With HSE06, we obtain for the Ga<sub>Si</sub>–As<sub>Si</sub> pair in quartz (SiO<sub>2</sub>) [P3<sub>2</sub>21] (global-minimum configuration found for each charge state) (remark: not checked against measurements) a change in defect formation energy at -1.5% volumetric strain under hydrostatic deformation, charge state 0 of 13 meV, a change in defect formation energy at +1.5% volumetric strain under hydrostatic deformation, charge state 0 of -9 meV, a formation enthalpy change of the defect in charge state 0 with -2% equibiaxial strain in the (001) plane of 26 meV, a formation enthalpy change of the defect in charge state 0 with +2% equibiaxial strain in the (001) plane of -15 meV, a change in defect formation energy at -1% strain under uniaxial stress along [100] for charge state 0, most favorable orientation of -15 meV and a change in defect formation energy at +1% strain under uniaxial stress along [100] for charge state 0, most favorable orientation of -21 meV.
With r2SCAN+rVV10, we obtain for an F atom (bonded to Hf of the surface; F-surface Hf 1.99 Å) of reacted NF3 (split into NO (with O from the slab, on O) and 3 × F (on Hf)) on hydroxylated monoclinic HfO2(001), with 7.6 bridging OH per nm² (coverage 0.95 per nm²) (remark: other products may be lower) a perpendicular height above the outermost heavy atom of the adsorbate-free substrate of 0.7 angstrom.